According to r2SCAN meta-GGA, an YGe/ZnS (110) stack has an interfacial energy of -1.11 J m⁻².
According to r2SCAN meta-GGA, an Y$_{5}$Ge$_{3}$/AlN (0001) stack has an interfacial energy of 1.53 J m⁻².
According to r2SCAN meta-GGA, a Hf$_{2}$Ni/GaN (10-10) stack has an interfacial energy of -1.07 J m⁻².
At the r2SCAN meta-GGA level, CoAl on ZnTe(001) shows an interfacial energy of 1.15 J m⁻².
At the r2SCAN meta-GGA level, MoB on AlGaAs2(001) shows an interfacial energy of 1.94 J m⁻².
According to r2SCAN meta-GGA, a V$_{3}$Pd/CdZnTe$_{2}$ (001) stack has an interfacial energy of 0.90 J m⁻².
At the r2SCAN meta-GGA level, a Ti$_{5}$Si$_{3}$/diamond (001) stack shows an interfacial energy of 3.56 J m⁻².
At the r2SCAN meta-GGA level, YCu2 on AlN(0001) shows an interfacial energy of 1.34 J m⁻².
At the r2SCAN meta-GGA level, PdAs2 on Si(001) shows an interfacial energy of 0.84 J m⁻².
According to r2SCAN meta-GGA, a LaRh$_{3}$/ZnTe (001) stack has an interfacial energy of -0.46 J m⁻².
At the r2SCAN meta-GGA level, a TaPd$_{2}$/Ge (110) stack shows an interfacial energy of 0.40 J m⁻².
At the r2SCAN meta-GGA level, a Sc/ZnO (000-1) stack shows an interfacial energy of -9.72 J m⁻².
At the r2SCAN meta-GGA level, a MoIr$_{3}$/6H-SiC (000-1) stack shows an interfacial energy of 0.89 J m⁻².
At the r2SCAN meta-GGA level, a Mg$_{2}$Au/AlP (001) stack shows an interfacial energy of 0.69 J m⁻².
At the r2SCAN meta-GGA level, a Sc$_{3}$In/AlN (000-1) stack shows an interfacial energy of -0.36 J m⁻².
According to r2SCAN meta-GGA, a TiB$_{2}$/ZnO (10-10) stack has an interfacial energy of 0.87 J m⁻².